Relaxed structures from a DFT study of these cases:
- C on O's site with added H near the interface of amorphous Al2O3 on bixbyite In2O3(001)
- C on O's site near the interface of amorphous Al2O3 on bixbyite In2O3(001)

They can include metastable forms and reference structures, such as a clean host or a free molecule. Learned potentials proposed many of the starting structures, and made any amorphous part.

A periodic cell (Al44CIn48O137, charge +2), relaxed in r2SCAN:
230
Lattice="10.1571 0 0 0 10.1571 0 0 0 26.5713" pbc="T T T"
O 6.599 4.001 0.115
O 1.998 4.508 0.228
O 3.916 9.412 0.308
In 0.094 4.984 0.892
In 2.692 7.719 0.854
In 0.236 9.765 1.009
In 7.932 2.662 1.095
In 5.31 5.367 1.126
In 7.599 7.714 1.069
In 5.32 0.534 1.21
In 2.757 2.765 1.177
O 9.361 1.19 2.058
O 1.193 6.367 2.093
O 6.347 9.074 2.082
O 4.253 3.994 2.257
O 4.009 6.751 2.253
O 8.867 4.108 2.422
O 6.787 6.283 2.441
O 9.085 8.599 2.416
O 1.746 9.099 2.354
O 3.724 1.286 2.541
O 6.571 1.699 2.612
O 1.546 3.491 2.766
In 2.682 5.221 3.211
In 7.882 0.072 3.279
In 5.531 7.743 3.542
In 10.043 2.602 3.597
In 0.494 7.706 3.569
In 5 2.624 3.723
In 2.692 0.077 3.916
In 7.874 5.215 3.922
O 4.038 8.678 4.693
O 8.863 1.177 4.837
O 6.539 3.685 4.756
O 1.765 6.247 4.842
O 9.129 6.776 4.771
O 6.8 9.186 4.8
O 1.369 1.595 4.877
O 3.78 4.157 4.966
O 6.356 6.486 5.13
O 1.276 9.012 5.125
O 9.307 3.994 5.189
O 4.118 1.352 5.293
In 2.62 2.787 5.977
In 7.916 2.647 6.083
In 5.362 4.987 6.098
In 2.709 7.674 6.102
In 7.75 7.773 6.14
In 5.256 9.941 6.141
In 0.153 5.572 6.179
In 0.231 0.352 6.276
O 6.524 1.325 7.047
O 1.351 4.038 7.222
O 9.111 9.066 7.157
O 4.071 6.183 7.275
O 6.845 4.208 7.441
O 3.632 9.073 7.431
O 8.716 6.331 7.531
O 9.223 1.746 7.632
O 1.282 6.87 7.594
O 6.372 8.729 7.59
O 2.956 2.243 8.103
In 7.763 0.113 8.375
In 6.038 2.732 8.645
In 2.489 5.429 8.558
In 2.187 10.058 8.741
In 0.429 2.793 8.838
In 4.821 7.846 8.77
In 9.849 7.767 8.763
C 3.968 2.35 8.853
In 7.728 5.34 9.117
O 6.772 1.25 9.936
O 9.038 3.718 9.895
O 6.343 6.872 9.864
O 8.658 9.213 9.944
O 1.626 4.194 10.042
O 3.577 6.498 9.995
O 1.187 8.631 9.983
O 3.873 1.981 10.071
O 3.908 9.363 10.184
O 1.165 1.371 10.29
O 6.372 4.114 10.289
O 9.112 6.469 10.359
In 5.117 0.526 11.346
In 7.747 2.752 11.34
In 5.186 5.621 11.308
In 7.655 7.822 11.333
In 0.033 10.019 11.332
In 0.039 4.965 11.395
In 2.659 7.94 11.366
In 2.438 2.679 11.528
O 4.013 4.069 12.152
O 6.193 9.15 12.242
O 9.116 1.414 12.396
O 1.182 6.496 12.376
O 6.323 1.841 12.589
O 6.736 6.379 12.633
O 8.672 4.158 12.694
O 3.985 6.933 12.691
O 9.019 8.807 12.671
O 1.615 9.281 12.68
O 3.551 1.337 12.826
O 1.23 3.734 12.845
In 2.676 5.347 13.422
In 7.591 0.172 13.456
In 0.349 7.796 13.844
In 4.869 2.797 13.854
In 9.889 2.766 14.016
In 5.448 7.762 13.991
In 7.819 5.361 14.217
In 2.493 0.119 14.334
O 3.789 4.303 14.816
O 8.879 7.027 14.91
O 6.926 8.985 14.888
O 4.104 9.097 15.012
O 5.766 1.279 15.145
O 1.015 1.485 15.124
O 6.671 3.605 15.079
O 8.628 1.17 15.201
O 6.039 6.164 15.291
O 2.111 6.351 15.261
O 9.301 4.225 15.409
O 1.057 8.981 15.446
Al 7.198 2.04 15.797
Al 7.967 8.133 15.963
Al 4.736 0.21 16.073
Al 10.103 0.227 16.133
O 3.304 1.232 16.277
Al 5.992 4.747 16.291
Al 3.064 4.981 16.312
O 1.595 3.944 16.459
Al 1.707 7.349 16.705
Al 1.877 2.16 16.786
Al 0.043 4.819 16.796
O 9.092 9.112 16.939
O 4.598 4.093 17.149
O 0.151 6.552 17.254
O 7.02 7.637 17.347
O 7.451 4.893 17.388
O 7.285 2.118 17.547
O 5.62 9.991 17.512
O 0.583 1.136 17.568
O 3.005 6.245 17.612
O 1.426 8.591 17.994
Al 8.003 3.5 18.442
O 9.769 3.994 18.404
Al 7.457 6.328 18.398
Al 9.826 8.151 18.352
O 2.397 2.834 18.529
Al 5.849 8.432 18.481
Al 4.125 3.234 18.612
Al 6.502 0.876 18.706
O 4.165 8.222 18.939
O 5.938 6.516 19.237
Al 0.715 0.73 19.305
Al 3.772 6.421 19.312
Al 2.565 8.774 19.309
O 4.976 1.825 19.37
O 8.767 6.98 19.428
Al 1.08 3.607 19.499
O 6.809 9.436 19.564
O 9.72 9.531 19.631
O 6.882 3.938 19.704
O 4.191 4.592 19.713
O 2.413 0.297 19.785
O 7.688 1.474 20.001
O 2.172 7.266 20.116
O 0.265 2.195 20.23
Al 5.892 5.296 20.602
O 1.813 4.729 20.657
Al 8.202 9.883 20.652
Al 3.931 1.017 20.77
Al 6.5 2.58 20.912
O 4.368 6.351 21.198
Al 8.498 6.835 21.239
Al 1.542 6.327 21.45
O 3.098 2.44 21.533
Al 3.628 4.233 21.509
O 5.558 1.216 21.72
Al 9.333 2.3 21.673
O 7.249 5.73 21.688
O 5.443 3.935 21.782
O 7.848 8.418 21.782
O 3.735 9.484 21.76
O 9.141 0.557 22.034
O 9.993 6.174 21.959
O 7.798 3.002 22.069
Al 4 7.729 22.212
O 0.24 3.391 22.62
O 2.361 7.295 22.75
O 1.482 0.933 22.943
Al 1.929 2.803 22.938
Al 6.911 4.237 23.058
O 2.84 4.463 23.107
Al 2.93 10.137 23.182
Al 6.922 8.313 23.332
Al 0 0.04 23.379
Al 9.952 4.981 23.371
Al 5.72 1.18 23.464
O 5.207 7.76 23.52
O 0.122 8.529 23.903
O 6.888 10.024 23.98
O 4.098 0.906 24.111
O 6.175 2.721 24.145
O 8.416 4.69 24.112
O 6.092 5.381 24.141
O 7.945 7.373 24.39
O 0.886 5.821 24.518
Al 1.755 7.628 24.467
O 2.523 9.276 24.613
O 1.76 2.983 24.717
O 9.509 0.999 24.781
Al 4.864 6.392 24.882
Al 2.453 4.763 25.037
Al 7.486 5.788 25.211
O 3.154 6.764 25.347
Al 9.451 7.757 25.338
Al 7.931 0.332 25.357
Al 0.499 2.154 25.591
Al 5.363 3.223 25.614
O 4.244 4.603 25.612
Al 3.246 0.41 25.723
O 6.07 6.752 26.257
O 0.886 8.012 26.277
O 8.622 9.119 26.276
O 4.271 1.954 26.431
O 6.965 1.167 26.502
O 9.629 3.175 26.524
O 8.81 6.318 26.472
O 1.619 1.069 26.555

A periodic cell (Al44CIn48O137), relaxed in r2SCAN:
230
Lattice="10.1571 0 0 0 10.1571 0 0 0 26.5713" pbc="T T T"
O 6.497 4.013 0.132
O 1.993 4.502 0.254
O 3.905 9.466 0.337
In 2.703 7.756 0.947
In 7.908 2.689 1.11
In 0.12 4.961 1.058
In 7.628 7.751 1.118
In 0.245 9.822 1.054
In 5.311 0.576 1.24
In 2.74 2.783 1.236
In 5.369 5.418 1.262
O 9.354 1.237 2.073
O 1.24 6.42 2.137
O 6.336 9.095 2.104
O 4.224 4.031 2.278
O 4.036 6.78 2.329
O 8.793 4.131 2.446
O 9.104 8.645 2.449
O 1.75 9.157 2.401
O 3.681 1.325 2.536
O 6.828 6.337 2.495
O 6.529 1.734 2.617
O 1.421 3.627 2.682
In 7.855 0.114 3.292
In 2.694 5.219 3.355
In 0.514 7.744 3.641
In 5.542 7.775 3.635
In 10.047 2.658 3.677
In 4.932 2.644 3.789
In 2.682 0.134 3.999
In 7.857 5.234 4.009
O 8.787 1.256 4.824
O 6.486 3.694 4.766
O 9.148 6.802 4.803
O 4.017 8.668 4.767
O 6.821 9.19 4.825
O 1.403 1.692 4.864
O 1.754 6.319 4.886
O 3.708 4.096 5.025
O 4.13 1.269 5.243
O 9.239 4.029 5.202
O 6.375 6.472 5.175
O 1.264 9.071 5.199
In 5.308 4.965 6.145
In 0.127 0.458 6.187
In 7.829 2.696 6.156
In 0.177 5.559 6.245
In 2.683 7.718 6.232
In 7.784 7.785 6.188
In 5.247 9.936 6.192
In 2.735 2.591 6.391
O 6.43 1.331 7.085
O 1.17 4.003 7.221
O 4.137 6.337 7.217
O 9.178 9.105 7.179
O 6.863 4.223 7.452
O 3.626 9.17 7.544
O 1.524 1.149 7.599
O 9.05 1.741 7.646
O 8.745 6.381 7.556
O 6.398 8.729 7.607
O 1.375 6.78 7.684
C 3.744 3.124 8.33
In 7.739 0.157 8.384
In 2.71 5.12 8.526
In 5.778 2.776 8.649
In 4.833 7.802 8.742
In 0.428 2.708 8.772
In 9.96 7.779 8.757
In 2.564 0.152 9.065
In 7.767 5.301 9.093
O 3.561 2.081 9.499
O 6.382 6.867 9.843
O 6.649 1.291 9.924
O 9.036 3.67 9.87
O 1.282 8.76 9.92
O 8.677 9.241 9.94
O 3.6 6.484 9.982
O 1.542 4.196 10.079
O 6.399 4.117 10.31
O 9.153 6.479 10.348
O 4.027 9.321 10.311
O 1.154 1.377 10.394
In 2.562 2.742 11.334
In 7.748 2.74 11.292
In 5.211 5.624 11.259
In 7.691 7.817 11.288
In 2.652 7.869 11.322
In 0.059 10.014 11.322
In 5.182 0.546 11.367
In 0.052 4.926 11.352
O 4.089 4.052 12.138
O 6.252 9.147 12.256
O 9.11 1.39 12.402
O 1.192 6.465 12.366
O 6.38 1.84 12.63
O 6.762 6.383 12.614
O 3.6 1.332 12.75
O 8.705 4.134 12.67
O 3.995 6.902 12.689
O 9.055 8.786 12.664
O 1.643 9.225 12.677
O 1.316 3.674 12.819
In 2.696 5.296 13.38
In 7.639 0.143 13.464
In 4.887 2.771 13.84
In 0.369 7.765 13.819
In 9.95 2.742 13.946
In 5.488 7.748 13.94
In 7.835 5.336 14.169
In 2.543 0.089 14.276
O 3.792 4.262 14.801
O 8.889 7.003 14.889
O 6.943 8.972 14.912
O 4.137 9.066 14.98
O 1.044 1.42 15.084
O 6.687 3.588 15.086
O 8.66 1.14 15.22
O 5.787 1.252 15.177
O 6.069 6.16 15.274
O 2.129 6.303 15.253
O 9.304 4.18 15.36
O 1.094 8.916 15.458
Al 7.226 2.021 15.787
Al 7.981 8.093 15.969
Al 4.773 0.145 16.078
Al 10.126 0.184 16.105
O 3.337 1.184 16.239
Al 6.014 4.751 16.274
Al 3.041 4.94 16.281
O 1.584 3.881 16.416
Al 1.907 2.103 16.724
Al 0.041 4.787 16.731
Al 1.67 7.319 16.671
O 9.124 9.076 16.938
O 4.612 4.092 17.116
O 0.108 6.52 17.205
O 7.452 4.88 17.4
O 7.056 7.605 17.372
O 0.628 1.087 17.536
O 7.279 2.071 17.551
O 2.849 6.129 17.64
O 5.566 9.898 17.576
O 1.463 8.514 18.031
O 9.757 3.943 18.325
Al 7.994 3.471 18.416
Al 7.588 6.322 18.413
Al 9.865 8.137 18.367
O 2.445 2.779 18.464
Al 4.165 3.2 18.56
Al 5.848 8.296 18.582
Al 6.505 0.813 18.711
O 4.139 7.998 18.982
Al 0.761 0.706 19.274
O 5.008 1.811 19.374
Al 1.093 3.592 19.356
Al 3.362 6.221 19.396
O 6.204 6.595 19.407
Al 2.597 8.717 19.362
O 8.903 6.952 19.455
O 6.811 9.409 19.6
O 9.742 9.537 19.613
O 6.929 3.911 19.722
O 4.287 4.564 19.658
O 2.461 0.271 19.767
O 7.72 1.447 20.023
O 0.308 2.193 20.171
O 1.881 4.874 20.263
O 2.106 7.321 20.302
Al 5.949 5.315 20.601
Al 8.236 9.836 20.656
Al 3.945 1.012 20.771
Al 6.502 2.566 20.913
O 4.297 6.262 21.216
Al 8.578 6.783 21.26
Al 3.703 4.242 21.424
O 3.116 2.477 21.508
Al 9.283 2.269 21.569
Al 1.671 6.165 21.643
O 5.553 1.222 21.729
O 7.319 5.676 21.735
O 5.46 3.943 21.79
O 7.907 8.372 21.794
O 3.755 9.494 21.767
O 9.179 0.538 22.013
O 10.062 6.114 22.007
O 7.776 2.95 22.097
Al 4.007 7.719 22.197
O 0.169 3.386 22.51
O 2.514 4.675 22.702
Al 1.849 2.851 22.814
O 1.51 0.966 22.93
O 2.416 7.351 22.862
Al 6.954 4.235 23.081
Al 2.953 10.152 23.198
Al 6.96 8.295 23.34
Al 0.023 0.073 23.39
Al 9.973 4.95 23.405
Al 5.753 1.186 23.474
O 5.238 7.741 23.488
O 0.134 8.569 23.944
O 6.924 10.023 23.976
O 4.13 0.921 24.117
O 6.189 2.729 24.159
O 8.447 4.667 24.165
O 6.143 5.393 24.162
O 7.971 7.375 24.427
Al 1.781 7.703 24.542
O 1.696 3.134 24.594
O 0.877 5.864 24.561
O 2.518 9.351 24.653
O 9.52 1.053 24.772
Al 4.854 6.357 24.891
Al 2.356 4.857 25.135
O 4.138 4.582 25.301
Al 7.511 5.797 25.254
Al 7.954 0.355 25.369
O 3.161 6.809 25.444
Al 9.473 7.77 25.383
Al 0.502 2.243 25.568
Al 5.297 3.268 25.572
Al 3.256 0.469 25.747
O 6.047 6.725 26.285
O 0.905 8.064 26.316
O 8.639 9.147 26.294
O 4.25 2.007 26.427
O 1.624 1.163 26.522
O 6.973 1.175 26.511
O 9.62 3.226 26.537
O 8.821 6.337 26.526

A periodic cell (Al44CIn48O137, charge +6), relaxed in r2SCAN:
230
Lattice="10.1571 0 0 0 10.1571 0 0 0 26.5713" pbc="T T T"
O 1.59 1.072 0.04
O 6.589 4.026 0.117
O 1.985 4.463 0.344
O 3.888 9.444 0.322
In 0.048 5.072 0.754
In 2.688 7.767 0.812
In 7.529 7.742 1.044
In 0.2 9.773 1.002
In 7.916 2.699 1.068
In 5.266 5.381 1.088
In 5.296 0.565 1.181
In 2.732 2.731 1.236
O 9.345 1.22 2.081
O 1.126 6.347 2.09
O 6.284 9.096 2.097
O 4.221 4.013 2.234
O 3.972 6.799 2.242
O 8.891 4.154 2.424
O 6.734 6.307 2.441
O 9.025 8.628 2.421
O 1.7 9.101 2.393
O 3.693 1.287 2.562
O 6.534 1.748 2.59
In 2.667 5.298 3.134
In 7.797 0.097 3.198
O 1.72 3.399 3.233
In 0.441 7.712 3.523
In 5.475 7.756 3.529
In 9.954 2.661 3.568
In 4.984 2.673 3.683
In 2.635 0.089 3.916
In 7.835 5.249 3.887
O 4.001 8.724 4.728
O 8.643 1.272 4.788
O 6.503 3.728 4.759
O 1.721 6.289 4.833
O 9.068 6.828 4.764
O 6.77 9.248 4.824
O 1.198 1.49 4.941
O 3.809 4.333 4.908
O 6.312 6.527 5.139
O 1.195 8.998 5.193
O 4.018 1.451 5.288
O 9.248 4.013 5.266
In 2.427 2.991 5.51
In 10.052 0.29 6
In 7.782 2.7 6.102
In 5.342 5.014 6.099
In 0.101 5.672 6.125
In 2.677 7.683 6.078
In 7.685 7.796 6.127
In 5.214 10.026 6.083
O 1.368 4.146 7.091
O 6.401 1.385 7.173
O 9.068 9.091 7.207
O 4.078 6.268 7.276
O 3.616 9.105 7.428
O 6.737 4.186 7.513
O 8.676 6.356 7.536
O 9.23 1.652 7.591
O 6.329 8.763 7.586
O 1.281 6.903 7.658
O 3.816 3.216 7.997
O 2.159 1.688 8.061
In 7.673 0.104 8.436
In 0.261 3.049 8.5
In 2.533 5.406 8.501
C 3.191 2.279 8.575
In 4.888 7.731 8.722
In 5.877 2.742 8.757
In 9.826 7.782 8.762
In 2.641 9.896 8.991
In 7.701 5.333 9.112
O 3.638 1.799 9.696
O 9.021 3.714 9.851
O 1.651 3.957 9.947
O 6.368 6.839 9.896
O 1.158 8.9 9.9
O 6.633 1.234 9.985
O 3.534 6.461 10.013
O 8.623 9.197 9.989
O 6.331 4.082 10.321
O 9.159 6.453 10.343
O 4.099 9.202 10.301
In 7.757 2.734 11.36
In 0.066 4.956 11.399
In 5.227 5.671 11.375
In 7.679 7.77 11.402
In 2.671 7.878 11.448
In 5.189 0.466 11.496
In 10.137 9.877 11.458
In 2.697 2.912 11.562
O 9.264 1.428 12.254
O 4.173 4.127 12.278
O 1.195 6.526 12.348
O 6.254 9.095 12.324
O 1.739 9.411 12.522
O 3.616 1.406 12.704
O 6.427 1.806 12.672
O 8.705 4.138 12.675
O 6.771 6.343 12.673
O 1.3 3.795 12.79
O 4.01 6.91 12.752
O 9.029 8.717 12.763
In 7.627 0.115 13.551
In 2.661 5.433 13.593
In 4.935 2.815 13.958
In 9.938 2.807 13.999
In 0.349 7.685 14.024
In 5.443 7.742 14.104
In 2.435 0.189 14.339
In 7.81 5.324 14.261
O 3.723 4.269 14.896
O 4.078 9.155 14.934
O 8.818 6.979 14.984
O 6.91 8.968 14.975
O 1.043 1.654 15.138
O 6.679 3.599 15.119
O 8.627 1.2 15.159
O 5.769 1.265 15.167
O 1.892 6.64 15.155
O 0.821 9.296 15.171
O 5.993 6.096 15.332
O 9.304 4.213 15.396
Al 7.201 2.03 15.826
Al 7.967 8.116 16.038
Al 4.715 0.197 16.086
Al 10.027 0.287 16.137
O 3.291 1.242 16.242
Al 6.08 4.729 16.404
O 1.572 3.961 16.486
Al 3.193 4.666 16.532
Al 1.852 2.147 16.802
Al 10.126 4.739 16.864
Al 1.749 7.078 16.878
O 9.101 9.102 16.969
O 4.712 3.931 17.215
O 0.139 6.451 17.331
O 7.03 7.565 17.389
O 7.54 4.836 17.454
O 5.613 9.947 17.51
O 0.575 1.124 17.58
O 7.3 2.067 17.558
O 3.075 6.083 17.596
O 1.464 8.505 17.902
Al 9.84 8.136 18.373
O 2.433 2.843 18.514
O 9.781 3.899 18.457
Al 7.493 6.279 18.472
Al 5.862 8.393 18.494
Al 8.026 3.381 18.554
Al 6.505 0.828 18.716
Al 4.176 3.149 18.719
O 4.168 8.151 18.896
Al 0.727 0.713 19.333
O 5.938 6.452 19.257
Al 2.575 8.736 19.262
O 4.985 1.73 19.402
Al 3.83 6.378 19.372
O 8.79 6.969 19.474
Al 1.112 3.571 19.55
O 6.831 9.407 19.565
O 9.759 9.5 19.64
O 6.853 3.891 19.733
O 2.428 0.254 19.751
O 4.201 4.55 19.755
O 7.714 1.473 19.98
O 2.179 7.224 20.081
O 0.305 2.161 20.281
Al 5.905 5.254 20.649
O 1.831 4.703 20.699
Al 8.223 9.856 20.664
Al 3.942 0.961 20.807
Al 6.52 2.539 20.959
O 4.378 6.334 21.22
Al 8.508 6.82 21.287
Al 1.537 6.314 21.443
O 3.106 2.402 21.548
Al 3.638 4.195 21.561
O 5.577 1.177 21.744
Al 9.365 2.28 21.726
O 7.263 5.701 21.714
O 5.452 3.901 21.825
O 7.844 8.407 21.796
O 3.721 9.463 21.775
O 9.144 0.533 22.047
O 10.005 6.156 22
O 7.82 2.978 22.098
Al 3.991 7.713 22.225
O 0.259 3.371 22.679
O 2.352 7.266 22.759
O 1.476 0.921 22.973
Al 1.948 2.773 22.984
Al 6.915 4.214 23.086
O 2.867 4.418 23.164
Al 2.918 10.113 23.202
Al 6.903 8.324 23.334
Al 10.155 0.02 23.395
Al 9.955 4.961 23.405
Al 5.705 1.171 23.489
O 5.188 7.758 23.535
O 0.116 8.504 23.918
O 6.87 10.02 24.001
O 4.076 0.904 24.124
O 8.408 4.691 24.141
O 6.174 2.706 24.174
O 6.059 5.36 24.161
O 7.918 7.38 24.394
Al 1.737 7.61 24.471
O 0.883 5.771 24.598
O 2.496 9.267 24.642
O 9.506 0.987 24.801
O 1.78 2.958 24.777
Al 4.845 6.416 24.873
Al 2.453 4.723 25.081
Al 7.457 5.798 25.201
Al 9.413 7.782 25.341
Al 7.912 0.346 25.357
O 3.134 6.77 25.381
Al 0.485 2.146 25.608
Al 5.346 3.238 25.617
Al 3.218 0.431 25.724
O 4.223 4.616 25.671
O 6.039 6.782 26.258
O 0.843 8.011 26.316
O 8.591 9.132 26.291
O 4.247 1.97 26.446
O 6.967 1.171 26.529
O 9.627 3.192 26.537
O 8.757 6.351 26.472

A periodic cell (Al44CIn48O137, charge +6), relaxed in r2SCAN:
230
Lattice="10.1571 0 0 0 10.1571 0 0 0 26.5713" pbc="T T T"
O 1.601 1.039 0.017
O 6.59 3.996 0.11
O 2.003 4.447 0.315
O 3.887 9.411 0.321
In 0.061 5.041 0.714
In 2.691 7.728 0.803
In 7.928 2.676 1.042
In 7.529 7.718 1.026
In 0.222 9.739 0.983
In 5.274 5.362 1.07
In 5.304 0.536 1.172
In 2.728 2.691 1.204
O 1.139 6.333 2.043
O 9.368 1.188 2.05
O 6.284 9.067 2.102
O 4.232 3.992 2.206
O 3.971 6.787 2.279
O 8.902 4.125 2.391
O 6.736 6.285 2.433
O 9.037 8.595 2.397
O 1.708 9.072 2.422
O 3.724 1.249 2.559
O 6.554 1.725 2.583
O 1.721 3.335 3.098
In 2.649 5.229 3.084
In 7.838 0.083 3.158
In 9.986 2.628 3.534
In 0.428 7.663 3.503
In 5.478 7.727 3.536
In 5 2.676 3.654
In 2.65 0.082 3.924
In 7.845 5.21 3.856
O 8.674 1.249 4.774
O 6.516 3.709 4.767
O 1.67 6.193 4.762
O 9.071 6.779 4.758
O 6.84 9.2 4.773
O 1.249 1.483 4.93
O 3.785 4.31 4.905
O 4.033 8.736 4.902
O 6.295 6.508 5.14
O 9.273 3.985 5.197
O 1.237 8.971 5.226
O 4.081 1.432 5.258
In 2.471 2.944 5.643
In 10.082 0.288 6.011
In 2.649 7.54 5.973
In 5.402 10.136 5.956
In 7.863 2.717 6.115
In 5.335 4.984 6.099
In 0.092 5.577 6.144
In 7.689 7.745 6.117
O 6.488 1.417 7.162
O 1.339 4.031 7.167
O 4.058 6.393 7.238
O 9.012 9.071 7.165
O 6.765 4.216 7.506
O 8.683 6.353 7.521
O 1.289 6.861 7.538
O 6.144 8.845 7.54
O 9.311 1.638 7.583
O 3.914 3.277 7.729
O 2.559 1.49 7.809
C 3.44 2.262 8.334
In 7.722 0.122 8.436
In 2.523 5.414 8.49
In 9.864 7.769 8.727
In 0.398 2.835 8.764
In 5.964 2.768 8.785
In 4.945 7.701 8.808
In 7.767 5.314 9.128
In 2.466 0.082 9.536
O 3.908 1.98 9.514
O 1.295 8.614 9.823
O 9.029 3.687 9.868
O 6.447 6.838 9.897
O 8.717 9.214 9.948
O 6.732 1.243 9.979
O 1.673 4.17 9.966
O 3.625 6.45 9.978
O 4.176 9.291 10.095
O 1.168 1.467 10.317
O 6.372 4.103 10.338
O 9.194 6.452 10.319
In 7.788 2.747 11.395
In 0.079 4.956 11.396
In 5.24 5.619 11.395
In 2.627 7.773 11.401
In 7.752 7.766 11.4
In 0.024 9.999 11.416
In 5.247 0.481 11.465
In 2.562 2.811 11.491
O 4.08 4.082 12.208
O 6.294 9.094 12.269
O 9.149 1.395 12.401
O 1.191 6.501 12.37
O 1.851 9.46 12.352
O 3.642 1.376 12.648
O 6.404 1.833 12.646
O 8.713 4.17 12.678
O 6.778 6.353 12.665
O 4.009 6.884 12.717
O 9.112 8.726 12.709
O 1.278 3.769 12.799
In 7.669 0.121 13.529
In 2.66 5.367 13.557
In 4.914 2.79 13.904
In 9.93 2.796 14.011
In 0.346 7.642 14.017
In 5.449 7.73 14.064
In 2.459 0.172 14.256
In 7.806 5.311 14.258
O 3.758 4.259 14.875
O 6.927 8.957 14.925
O 4.087 9.137 14.899
O 8.815 6.965 14.97
O 5.776 1.25 15.132
O 1.065 1.631 15.109
O 6.678 3.583 15.097
O 1.908 6.599 15.141
O 0.834 9.295 15.082
O 8.633 1.183 15.198
O 5.991 6.092 15.317
O 9.301 4.202 15.403
Al 7.195 2.015 15.815
Al 4.722 0.184 16.05
Al 7.968 8.113 16.01
Al 10.05 0.269 16.098
O 3.307 1.228 16.211
Al 6.07 4.71 16.373
O 1.589 3.938 16.464
Al 3.206 4.652 16.503
Al 1.868 2.12 16.77
Al 10.149 4.722 16.849
Al 1.773 7.053 16.857
O 9.133 9.07 16.929
O 4.714 3.91 17.199
O 0.161 6.432 17.319
O 7.527 4.83 17.433
O 7.031 7.566 17.363
O 5.618 9.941 17.48
O 0.593 1.097 17.551
O 7.288 2.065 17.55
O 3.095 6.062 17.58
O 1.484 8.489 17.868
Al 9.857 8.111 18.339
O 9.786 3.886 18.438
Al 7.488 6.276 18.441
O 2.436 2.817 18.498
Al 8.025 3.389 18.517
Al 5.862 8.392 18.459
Al 6.511 0.816 18.698
Al 4.177 3.127 18.697
O 4.177 8.136 18.876
O 5.935 6.427 19.233
Al 2.583 8.717 19.235
Al 0.736 0.692 19.302
Al 3.854 6.359 19.346
O 4.99 1.712 19.39
O 8.791 6.95 19.445
Al 1.117 3.548 19.528
O 6.833 9.387 19.539
O 9.768 9.475 19.609
O 2.435 0.231 19.735
O 6.866 3.867 19.723
O 4.209 4.524 19.741
O 7.718 1.439 19.976
O 2.188 7.205 20.056
O 0.311 2.137 20.257
Al 5.914 5.227 20.627
Al 8.23 9.833 20.635
O 1.837 4.677 20.683
Al 3.946 0.94 20.786
Al 6.527 2.512 20.941
O 4.387 6.311 21.201
Al 8.513 6.797 21.257
Al 1.544 6.293 21.413
O 3.111 2.379 21.536
Al 3.644 4.173 21.541
O 5.578 1.155 21.73
Al 9.366 2.252 21.697
O 7.269 5.68 21.697
O 5.459 3.879 21.811
O 7.851 8.384 21.772
O 3.729 9.44 21.759
O 9.156 0.505 22.024
O 10.012 6.136 21.975
O 7.824 2.95 22.087
Al 3.998 7.69 22.201
O 0.263 3.343 22.658
O 2.359 7.238 22.738
O 1.484 0.895 22.965
Al 1.953 2.749 22.962
Al 6.921 4.192 23.065
O 2.874 4.395 23.149
Al 2.929 10.09 23.185
Al 6.909 8.301 23.309
Al 9.963 4.939 23.377
Al 0.004 10.15 23.372
Al 5.713 1.149 23.472
O 5.194 7.733 23.516
O 0.127 8.478 23.904
O 6.876 9.995 23.984
O 4.088 0.874 24.114
O 8.418 4.671 24.119
O 6.07 5.338 24.146
O 6.183 2.681 24.164
O 7.924 7.364 24.377
Al 1.747 7.583 24.445
O 0.888 5.75 24.58
O 2.511 9.235 24.622
O 9.511 0.954 24.783
O 1.789 2.932 24.759
Al 4.852 6.394 24.852
Al 2.463 4.697 25.057
Al 7.47 5.781 25.174
Al 7.918 0.316 25.34
Al 9.421 7.76 25.324
O 3.141 6.746 25.368
Al 0.493 2.112 25.578
Al 5.351 3.212 25.603
Al 3.23 0.392 25.707
O 4.234 4.594 25.653
O 6.041 6.763 26.245
O 0.849 7.998 26.307
O 8.595 9.104 26.279
O 4.256 1.938 26.435
O 6.978 1.135 26.523
O 9.638 3.159 26.509
O 8.762 6.327 26.453
